First-principles data

We ran r²SCAN-D4//ωB97X-D3(BJ) on gaseous Co(NMe2)2⁺ (quintet, cation of: bis(dimethylamido)cobalt) (remark: the triplet is spin-contaminated, so the true gap may differ much; a ground state's spin is unsure) and found that its triplet–quintet electronic energy gap, E(triplet) − E(quintet) is 0.10 eV. We ran r²SCAN-D4//ωB97X-D3(BJ) on gaseous CrOF⁻ (quintet, anion of: fluorooxochromium) and found that its triplet–quintet electronic energy gap, E(triplet) − E(quintet) is 0.54 eV. We ran B2GP-PLYP-D3(BJ)//ωB97X-D3(BJ) on gaseous W(PF3) (name: (trifluorophosphine)tungsten) (remark: the triplet is spin-contaminated, so the true gap may differ much; a ground state's spin is unsure) and found that its triplet–quintet electronic energy gap, E(triplet) − E(quintet) is 0.22 eV. We ran r²SCAN-D4//ωB97X-D3(BJ) on gaseous MoSF⁻ (quintet, anion of: fluorosulfidomolybdenum) (remark: a ground state's spin is unsure) and found that its triplet–quintet electronic energy gap, E(triplet) − E(quintet) is 0.47 eV. When gaseous CoOF (name: fluorooxocobalt) is calculated with r²SCAN-D4//ωB97X-D3(BJ) (remark: the triplet is spin-contaminated, so the true gap may differ much), the triplet–quintet electronic energy gap, E(triplet) − E(quintet) is 0.91 eV. When gaseous VCl2⁻ (quintet, anion of: vanadium dichloride) is calculated with PBE0-D3(BJ)//ωB97X-D3(BJ), the triplet–quintet electronic energy gap, E(triplet) − E(quintet) is 0.63 eV. We ran B2GP-PLYP-D3(BJ)//ωB97X-D3(BJ) on gaseous RuCl⁻ (quintet, anion of: ruthenium monochloride) (remark: the triplet is spin-contaminated, so the true gap may differ much) and found that its triplet–quintet electronic energy gap, E(triplet) − E(quintet) is 0.38 eV. When gaseous WFCl2⁻ (quintet, anion of: dichlorofluorotungsten) is calculated with r²SCAN-D4//ωB97X-D3(BJ) (remark: a ground state's spin is unsure), the triplet–quintet electronic energy gap, E(triplet) − E(quintet) is 0.20 eV. When gaseous RuF⁻ (quintet, anion of: ruthenium monofluoride) is calculated with r²SCAN-D4//ωB97X-D3(BJ) (remark: the triplet is spin-contaminated, so the true gap may differ much), the triplet–quintet electronic energy gap, E(triplet) − E(quintet) is 0.47 eV. When gaseous Mn(allyl)2⁻ (quintet, anion of: bis(allyl)manganese) is calculated with PBE0-D3(BJ)//ωB97X-D3(BJ) (remark: the triplet is spin-contaminated, so the true gap may differ much; a ground state's spin is unsure), the triplet–quintet electronic energy gap, E(triplet) − E(quintet) is 0.14 eV. When gaseous RuCl2(OH)⁻ (quintet, anion of: dichloro(hydroxo)ruthenium) is calculated with r²SCAN-D4//ωB97X-D3(BJ), the triplet–quintet electronic energy gap, E(triplet) − E(quintet) is 0.29 eV. We ran B2GP-PLYP-D3(BJ)//ωB97X-D3(BJ) on gaseous Re(OH)2⁻ (quintet, anion of: dihydroxorhenium) and found that its triplet–quintet electronic energy gap, E(triplet) − E(quintet) is 0.34 eV. When gaseous CoCl2⁺ (quintet, cation of: cobalt dichloride) is calculated with PBE0-D3(BJ)//ωB97X-D3(BJ) (remark: the triplet is spin-contaminated, so the true gap may differ much), the triplet–quintet electronic energy gap, E(triplet) − E(quintet) is 0.76 eV. We ran r²SCAN-D4//ωB97X-D3(BJ) on gaseous CoO⁻ (quintet, anion of: cobalt monoxide) (remark: the triplet is spin-contaminated, so the true gap may differ much; a ground state's spin is unsure) and found that its triplet–quintet electronic energy gap, E(triplet) − E(quintet) is 0.20 eV. We ran r²SCAN-D4//ωB97X-D3(BJ) on gaseous FeBr(CO)3⁺ (quintet, cation of: bromotricarbonyliron) and found that its triplet–quintet electronic energy gap, E(triplet) − E(quintet) is 0.02 eV. We ran B2GP-PLYP-D3(BJ)//ωB97X-D3(BJ) on gaseous IrFCl⁺ (quintet, cation of: chlorofluoroiridium) (remark: the triplet is spin-contaminated, so the true gap may differ much) and found that its triplet–quintet electronic energy gap, E(triplet) − E(quintet) is 0.36 eV. When gaseous FeCl(CO)3⁺ (quintet, cation of: tricarbonylchloroiron) is calculated with PBE0-D3(BJ)//ωB97X-D3(BJ), the triplet–quintet electronic energy gap, E(triplet) − E(quintet) is 0.39 eV. When gaseous MoO (name: molybdenum monoxide) is calculated with ωB97M-V//ωB97X-D3(BJ) (remark: the triplet is spin-contaminated, so the true gap may differ much), the triplet–quintet electronic energy gap, E(triplet) − E(quintet) is 0.26 eV. We ran ωB97M-V//ωB97X-D3(BJ) on gaseous Fe(PF3) (name: (trifluorophosphine)iron) (remark: the triplet is spin-contaminated, so the true gap may differ much; a ground state's spin is unsure) and found that its triplet–quintet electronic energy gap, E(triplet) − E(quintet) is -0.07 eV. When gaseous Ru(acac)⁻ (quintet, anion of: (acetylacetonato)ruthenium) is calculated with PBE0-D3(BJ)//ωB97X-D3(BJ) (remark: the triplet is spin-contaminated, so the true gap may differ much), the triplet–quintet electronic energy gap, E(triplet) − E(quintet) is 0.30 eV. We ran r²SCAN-D4//ωB97X-D3(BJ) on gaseous FeBr2(CO)2 (name: dibromodicarbonyliron) and found that its triplet–quintet electronic energy gap, E(triplet) − E(quintet) is 0.11 eV. When gaseous ReH3 (name: rhenium trihydride) is calculated with B2GP-PLYP-D3(BJ)//ωB97X-D3(BJ) (remark: a ground state's spin is unsure), the triplet–quintet electronic energy gap, E(triplet) − E(quintet) is 0.10 eV. When gaseous IrCl2⁺ (quintet, cation of: iridium dichloride) is calculated with r²SCAN-D4//ωB97X-D3(BJ), the triplet–quintet electronic energy gap, E(triplet) − E(quintet) is 0.32 eV. We ran PBE0-D3(BJ)//ωB97X-D3(BJ) on gaseous MoMe3⁻ (quintet, anion of: trimethylmolybdenum) (remark: the triplet is spin-contaminated, so the true gap may differ much; a ground state's spin is unsure) and found that its triplet–quintet electronic energy gap, E(triplet) − E(quintet) is 0.06 eV. When gaseous V(NEtMe)2⁻ (quintet, anion of: bis(ethylmethylamido)vanadium) is calculated with ωB97M-V//ωB97X-D3(BJ) (remark: the triplet is spin-contaminated, so the true gap may differ much), the triplet–quintet electronic energy gap, E(triplet) − E(quintet) is 0.15 eV. When gaseous Mo(allyl)⁻ (quintet, anion of: (allyl)molybdenum) is calculated with PBE0-D3(BJ)//ωB97X-D3(BJ) (remark: the triplet is spin-contaminated, so the true gap may differ much; a ground state's spin is unsure), the triplet–quintet electronic energy gap, E(triplet) − E(quintet) is 0.16 eV. When gaseous IrBr2⁺ (quintet, cation of: iridium dibromide) is calculated with ωB97M-V//ωB97X-D3(BJ) (remark: a ground state's spin is unsure), the triplet–quintet electronic energy gap, E(triplet) − E(quintet) is 0.07 eV. We ran B2GP-PLYP-D3(BJ)//ωB97X-D3(BJ) on gaseous RuHCl (name: chlorohydridoruthenium) (remark: a ground state's spin is unsure) and found that its triplet–quintet electronic energy gap, E(triplet) − E(quintet) is 0.06 eV. When gaseous CoCl2(py)⁺ (quintet, cation of: dichloro(pyridine)cobalt) is calculated with PBE0-D3(BJ)//ωB97X-D3(BJ) (remark: the triplet is spin-contaminated, so the true gap may differ much), the triplet–quintet electronic energy gap, E(triplet) − E(quintet) is 0.66 eV. We ran ωB97M-V//ωB97X-D3(BJ) on gaseous FeS (name: iron monosulfide) (remark: the triplet is spin-contaminated, so the true gap may differ much) and found that its triplet–quintet electronic energy gap, E(triplet) − E(quintet) is 0.52 eV. When gaseous Mn(CO)4⁺ (quintet, cation of: tetracarbonylmanganese) is calculated with ωB97M-V//ωB97X-D3(BJ) (remark: a ground state's spin is unsure), the triplet–quintet electronic energy gap, E(triplet) − E(quintet) is 0.19 eV. We ran B2GP-PLYP-D3(BJ)//ωB97X-D3(BJ) on gaseous RuMeF2⁺ (quintet, cation of: difluoro(methyl)ruthenium) (remark: a ground state's spin is unsure) and found that its triplet–quintet electronic energy gap, E(triplet) − E(quintet) is 0.22 eV.